We ran HISS on Zr₆PtCu in Pm3̄ and found that its calculated bandgap is 0.00 eV. We ran PBEsol+D3(BJ) on chalcopyrite Ga₀.₅Al₀.₅N and found that its calculated bandgap is 2.95 eV. We ran MS0 on AgBC₄P₄ in P4̄3m and found that its ΔH_f is 1.02 eV per atom. We ran SCAN on Ti4AsN2S in P-6m2 and found that its calculated bandgap is 0.00 eV. When FeCu₂Ga₄ in I4/mmm is calculated with r²SCAN, the frequency of the lowest Γ-point optical mode (negative values denote imaginary frequencies) is 74.09 1/cm. We ran optB88-vdW on VCu in P2₁/m (remark: doubtful) and found that its mean Fermi velocity ⟨v_F⟩ is 2.912 10⁵ m/s. We ran HSE06 on MgBeZnSe₃ in P3m1 (sheared by +1.2% between the [11̄00] and [0001] axes) and found that its calculated bandgap is 3.21 eV. When TiTaSi₂ in Immm is calculated with HSE06, the electronic DOS in a window of about ±0.2 eV centered on the Fermi energy is 0.329 states/eV per atom and the mean Fermi velocity ⟨v_F⟩ is 7.163 10⁵ m/s. We ran rev-vdW-DF2 on ordered TiNbSe₀.₅S₀.₅ in Imma (remark: doubtful: it includes the strain energy of another functional's geometry) and found that its formation energy referenced to the P4/nmm phases of TiNbSe and TiNbS is 6.524 meV atom⁻¹. We ran HSE06+D3(BJ) on Hf₂TiS₂Se₄ in P3m1 (-4.5% isotropic strain within the (0001) plane) and found that its electronic DOS in a window of about ±0.2 eV centered on the Fermi energy is 0.094 states/eV per atom. We ran HSE06 on ScPdGa in P6̄m2 and found that its frequency of the lowest Γ-point optical mode (negative values denote imaginary frequencies) is 104.2 1/cm. When V₄InSnC₂ in P6̄m2 is calculated with LDA, the average volume per atom is 12.7 A^3/atom. We ran PBEsol on monoclinic copper germanium sulphide ((001)-plane biaxial strain: +1.5%, cell clamped out of plane) and found that its frequency of the lowest Γ-point optical mode (negative values denote imaginary frequencies) is 66.56 1/cm. When Cs₂PdSe₂ in Immm (in the Cs₂PdS₂ lattice) is calculated with RS-DDH+SOC, the calculated minimum direct band gap is 2.713 eV. We ran PBEsol on PdAuIn4 in P4/mmm and found that its K_0 is 82 GPa. When AgBi3O6 in P2/m (on the lattice of CuBi3O6) is calculated with PBEsol, the frequency of the lowest Γ-point optical mode (negative values denote imaginary frequencies) is 63.53 1/cm. When ScWO₄ in Cmmm is calculated with HSE06, the ΔH_f is -2.67 eV per atom. When Heusler HfPd₂Sn in Fm3̄m is calculated with PBEsol+D3(BJ)-ATM, the average volume per atom is 16.9 A^3/atom. We ran LDA on HfZr3Zn2 in P4mm and found that its average volume per atom is 18.7 A^3/atom. When Cd₂ZnTe₃ in Imm2 is calculated with r²SCAN (remark: without LO-TO splitting), the maximum zone-center phonon frequency (no LO-TO splitting) is 171 1/cm. We ran HSE06 on wolframite-type zinc molybdenum oxide and found that its calculated minimum direct band gap is 3.772 eV. Experimentally, it has a band gap of 3.22 eV (wolframite). We ran r²SCAN+rVV10 on Ge₆SSeTe₄ in P3m1 (-2% isotropic strain within the (0001) plane) and found that its frequency of the lowest Γ-point optical mode (negative values denote imaginary frequencies) is 32.77 1/cm. We ran PBEsol on In₄Bi in P3̄m1 (+0.8% strain applied along the [11̄00] axis) and found that its electronic DOS in a window of about ±0.2 eV centered on the Fermi energy is 0.431 states/eV per atom, its E_strain is 0.160 meV atom⁻¹ and its uniaxial stress σ (positive in tension) is 0.259 GPa. When K2ZrRuO6 in Amm2 is calculated with HSE06, the calculated bandgap is 0.00 eV.